First-principles data

GaN(0001) with three Cl for every four top Ga atoms, etch step *GaCl + HCl(g) → *GaCl-Cl + H (on 1 N), where Cl is shared with Ga and Ga (HCl splitting its H-Cl bond), bonded neighbors of one Ga in the initial state: N (1.94 Å), N (1.95 Å), N (1.97 Å), Cl (2.17 Å), lateral cell area 1.05 nm² by r2SCAN+rVV10 (remark: not checked against measurements; the polar slab has an unscreened field) => adsorption energy of the unreacted molecule (negative = exothermic) -0.20 eV, reaction energy ΔEr from the isolated reactants to the product 0.77 eV
α-cristobalite SiO2(101) with 4.9 single silanols per nm², then modified (added HF: 1.2 per nm²), recoil ejection of H2O from the surface, kick along the outward normal to the group H2O as a whole, which has no covalent bonds to the surface and whose H lies 0.12 Å below the highest atom, 1.63 nm² cell at 0 K, one trajectory after a recoil of 0.8522 eV by r2SCAN molecular dynamics (remark: may be off, as the trajectory didn't conserve energy well) => change in potential energy ΔU at t = 17.8 fs 0.13 eV, change in potential energy ΔU at t = 37.3 fs 0.34 eV, change in potential energy ΔU at t = 59.8 fs 0.51 eV, change in potential energy ΔU at t = 88.3 fs 0.63 eV
CH3C(CH)O* → CH3CO* + CH* on Pt(111) by rev-vdW-DF2 (remark: not checked against measurements) => ΔrE for separately adsorbed species -0.58 eV
[VF(OH)2(H2O)3](aq), octahedral coordination, spin triplet by ωB97M-V/SMD//B3LYP-D4 with 12 explicit outer waters => total IAO charge of the explicit outer hydration shell -0.03 e
a-InZnO (In:Zn = 1:1), O atom (bonded to 2 In and 2 Zn; 2.76 Å from the defect) at interstitial H (charge -1; as a hydroxyl; nearest metals Zn at 2.5 Å, Zn at 2.7 Å, In at 2.8 Å, In at 2.8 Å and In at 3.0 Å) by DFT (r2SCAN) (remark: not checked against measurements; a learned potential made the glass; it may ionize in a larger cell; metals trap two of the electrons, and in HSE06 such forms are almost never as stable as charge +1; without the cell's charged background, about 0.2 eV higher per unit of positive charge; with the core hole its sign may differ) => initial-state O 1s core-level binding energy shift relative to the O average in the defect-free film 0.14 eV, initial-state O 1s core-level shift (CLS) from the same atom's binding energy in the pristine structure -0.12 eV
alpha-quartz GeO2 (space group P3121, trigonal), nitrogen–phosphorus defect pair (NO–PGe), charge 0, C1 symmetry, local vibrational mode: the 4th highest of 7, in a phonon gap by DFT (r2SCAN) => fractional contribution of the defect's phosphorus atom to the kinetic energy of the mode 0.29, KE(O)/KE(mode) for O at 1.58 Å from defect P (maximum over 3 such atoms) 0.25, fraction of the mode's kinetic energy on an O atom 1.58 Å from the defect's P (2nd largest fraction among 3 such atoms) 0.14, fraction of the mode's kinetic energy on an O atom 1.58 Å from the defect's P (3rd largest fraction among 3 such atoms) 0.14, fraction of the mode's kinetic energy on a nearby Ge atom 0.06, fractional contribution of the defect's nitrogen atom to the kinetic energy of the mode 0.04
β-Si3N4(0001) with 6.0 surface NH2 and 6.0 surface NH species per square nanometre, reaction N-SiHCl2* + NH2 → N-SiHCl(NH2)* + Cl (ligand's substitution by a radical; following N-H* + SiHCl3 → N-SiHCl2* + HCl; the grafted Si is bonded to one NH of the surface), cell cross-section 1.50 nm² parallel to the surface by HSE06-D3(BJ)//r2SCAN+rVV10 (remark: not checked against measurements; a barrierless path may exist; a higher saddle may lie on the way; a lower path may exist) => transition-state energy relative to the separated reactants 0.18 eV
bare Si(111), with adatoms and rest atoms (2×2), C atom (bonded to 3 H and C) of intact adsorbed EtOH, adsorbed at a surface density of 0.65 × 10¹⁴ per cm² by PBEsol ΔSCF on r2SCAN+rVV10 geometries (remark: the real surface's full reconstruction is left out) => C 1s BE (vs. E_vac of the adsorbate-free surface, one-point calibration to experiment) 290.60 eV
monolayer MgBr2 on monolayer GaSe in parallel alignment, on sliding from AbbA BcA to AbbA CaB registry, stacking sequence read from the bottom up, capital letters denote anions, lattice-matched by strain by rev-vdW-DF2 (remark: not checked against measurements; sensitive to the choice of valence shells) => interlayer binding energy (in AbbA BcA stacking) 13.72 meV/Å², sliding energy barrier out of the AbbA BcA stacking 11.86 meV per unit cell, sliding barrier per area (out of AbbA BcA stacking) 0.949 meV/Å², barrier for layer sliding away from the AbbA CaB registry 11.40 meV per unit cell, peak interlayer shear stress (out of AbbA BcA stacking) 213 MPa
a-InGaO (In:Ga = 1:5), O atom (bonded to 1 In and 2 Ga; 3.02 Å from the defect) at an O vacancy holding one H (charge -1; as H on metal; the missing O was bonded to 1 In and 2 Ga; nearest metals Ga at 1.3 Å, Ga at 2.0 Å, In at 2.2 Å, Ga at 3.5 Å and Ga at 3.6 Å) by DFT (r2SCAN) (remark: not checked against measurements; a learned potential made the glass; metals trap two of the electrons, and in HSE06 such forms are almost never as stable as charge +1; without the cell's charged background, about 0.2 eV higher per unit of positive charge; with the core hole its sign may differ) => initial-state O 1s core-level binding energy shift relative to the O average in the defect-free film -0.64 eV, initial-state O 1s core-level shift (CLS) from the same atom's binding energy in the pristine structure -0.19 eV
monoclinic HfO2 (space group P21/c), Ca on Hf's site next to N on O's site, charge +1, spin 1, on the O site with 3 Hf at a mean 2.08 Å, about C1 symmetry, nucleus: O with 4 Hf at 2.13 to 2.28 Å, 2.54 Å from the atom with the most spin by hybrid DFT (HSE06) => integrated p spin density inside the atomic PAW sphere 0.014 electrons
Pd vacancy on the Si-terminated (011) surface of MnP-type PdSi, without reconstruction, thermodynamically most stable termination by RPBE + transition-state theory with r2SCAN vibrations (remark: the same calculation in r2SCAN missed its lab check on pure metals' adatoms; its lowest form is Si vacancy plus Si on Pd's site; a lower path may exist; this ideal face wouldn't be stable in equilibrium) => log10 of the surface-defect hopping diffusivity in cm²/s at 300 °C, parallel to [100] -9.6, log10 of the surface diffusion coefficient for mass transport times layer thickness, δD_s in cm³/s, at 100 °C along [100] for the stoichiometric crystal -25.2, log10 of the surface diffusion coefficient for mass transport times layer thickness, δD_s in cm³/s, at 300 °C along [100] for the stoichiometric crystal -19.5, log10 of the surface diffusion coefficient for mass transport times layer thickness, δD_s in cm³/s, at 400 °C along [100] for the stoichiometric crystal -17.9
reaction Ni(tmeda)Cl2* → Ni(CH3N(CH3)CH2CHN(CH3)CH3)Cl2* + H* on Al/Ni-terminated NiAl(110) precovered with 5.5 C2H5 per nm², 1.64 nm² cell, tmeda: tetramethylethylenediamine by harmonic transition-state theory on RPBE//rev-vdW-DF2 (remark: the layer has a lower arrangement that the search missed; the layer rearranges into a higher form than its reference, and a lower one may exist; the search may have missed a lower arrangement of the layer; the barrier may be too low, as DFT didn't follow the whole path; only an estimate, as no saddle converged; may be too fast, as any rise to the separated fragments isn't counted; may be bound too weakly, as this method favours another spin) => log10 of the reactive sticking probability at 300 °C, assuming no blocking by the layer -37.7
amorphous Ga-Zn oxide (Ga:Zn = 1:5), O atom (bonded to 1 Ga and 2 Zn; 3.29 Å from the defect) at interstitial H (charge +1; as a hydroxyl; nearest metals Zn at 2.5 Å, Zn at 2.5 Å, Ga at 2.7 Å, Zn at 2.9 Å and Zn at 3.3 Å) by HSE06 on r2SCAN geometries (remark: such values missed their lab check; a learned potential made the glass) => C_Q (e²qQ/h) of ¹⁷O 5.75 MHz
amorphous 1:3:6 indium-gallium-zinc oxide, Zn atom (bonded to 4 O; 3.92 Å from the defect) at an O vacancy holding two H (charge +2; as one H on metal and a hydroxyl; the missing O was bonded to 2 Ga and 1 Zn; nearest metals Ga at 1.8 Å, Ga at 1.9 Å, Zn at 2.6 Å, Zn at 3.2 Å and Ga at 3.4 Å) by LAK on r2SCAN geometries (remark: such values missed their lab check; a learned potential made the glass; the sign means little, as η is near 1) => ⁶⁷Zn NQCC (C_Q) 12.0 MHz
cubic AlRu (space group Pm-3m, cubic), pair of substitutional manganese (replacing aluminum) and interstitial oxygen atoms, CsCl-type, 108 sites, 4.50 Å separation, no host atom shared as a neighbour, O surrounded by 2 Al and 3 Ru by PBEsol on rescaled r2SCAN geometries (remark: not checked against measurements; the lone Mn would take another site where the host is poor in Ru) => binding energy of the complex (positive if association is favoured) 0.035 eV
3C-SiC (space group F-43m), B on Si's site next to B on Si's site, 3C polytype, charge 0, Cs symmetry, local vibrational mode: the highest of 4, mainly a stretch of C-B by PBEsol at r2SCAN's lattice (remark: may lie within the host's longitudinal optical band) => mode frequency (harmonic) 961 1/cm
intermediate in the addition CrO2Cl2(g) + BCl3(g) → CrO(BCl2O)Cl3(g), singlet state, old and new bonds both present by PW6B95-D3(BJ)//ωB97X-D3(BJ) (remark: not checked against measurements) => enthalpy relative to the separated reactants at 298 K 49.5 kJ/mol
hexagonal SnAu (space group P63/mmc, hexagonal), NiAs-type, (0001)[2-1-10] shear, other stress components relaxed by RPBE (remark: the same calculation in r2SCAN missed its lab check; in r2SCAN an instability sets in before the peak) => ideal shear strength (first maximum of the true stress) 2.98 GPa
amorphous 2:3:1 indium-gallium-zinc oxide, In atom (bonded to 5 O; 3.02 Å from the defect) at an O vacancy holding one H (charge +1; as H on metal; the missing O was bonded to 1 In and 2 Ga; nearest metals Ga at 1.6 Å, In at 2.5 Å, Ga at 2.8 Å, Ga at 2.8 Å and In at 3.2 Å) by HSE06 on r2SCAN geometries (remark: such values missed their lab check, which had only other elements; a learned potential made the glass; includes a lasting rearrangement of the glass) => ¹¹⁵In quadrupole coupling C_Q (eQV_zz/h) 180 MHz
H interstitial near the o-HfO2(100)/a-SiO2 interface, o-HfO2, d = 3.5 Å from interface 1, coordinated by 1 O for q = +1 and by 3 Hf for q = -1 by hybrid DFT (HSE06) (remark: one site in one model; the H stays a proton, with its electrons on the stack's own atoms) => net spin polarization N↑ − N↓ in charge state 0 1 μ_B, shortest interatomic distance from the H atom to a bonded neighbour, O, charge state 0 1.044 angstrom, IAO charge of the H atom, charge state 0 0.24 e, max. Hirshfeld spin per atom (Hf, q = 0) 0.19 μ_B
OH-terminated m-ZrO2(-111) (4.5 bridging OH nm⁻²), N atom (bonded to 2 C, and to Zr of the surface) of intact adsorbed imidazole, adsorbed at a surface density of 0.75 × 10¹⁴ per cm² by HSE06 ΔSCF on r2SCAN+rVV10 geometries (remark: its lab check passed, but had no case like this) => N 1s BE (vs. E_vac of the adsorbate-free surface, one-point calibration to experiment) 404.43 eV
surface reaction Ir(C2H4)* ⟶ Ir* + C2H4* over mixed Al–Ir-terminated IrAl (110) bearing 5.9 AlCl per nm² of precoverage, 1.02 nm² of surface per periodic cell by optB88-vdW//rev-vdW-DF2 (remark: the same calculation in rev-vdW-DF2 missed its lab check on clean surfaces' barriers; the layer rearranges into a higher form than its reference, and a lower one may exist; only an estimate, as no saddle converged) => ETS − EIS, with the adsorbed reactant as initial state 2.06 eV
low-density amorphous InGaZnO4 (5.24 g/cm³), O atom (bonded to 1 In and 2 Ga; 3.86 Å from the defect) at an O vacancy with one H 2.8 Å away (charge -1; as H on metal; the missing O was bonded to 2 Ga and 2 Zn; the metals nearest to the vacant site are Ga at 1.5 Å, Ga at 1.6 Å, Zn at 2.5 Å, Zn at 2.8 Å and Ga at 3.6 Å) by DFT (r2SCAN) (remark: such values missed their lab check; a learned potential made the glass; metals trap two of the electrons, and in HSE06 such forms are almost never as stable as charge +1) => C_Q (e²qQ/h) of ¹⁷O 4.89 MHz, asymmetry parameter η of the electric field gradient tensor 0.29